First-principles data

- RuCp2 adsorbed on diamond(111), with one H on each top C atom, coverage 1.14 per nm², intact: r²SCAN+rVV10 nearest nonbonded approach of adsorbate H to surface H 2.25 Å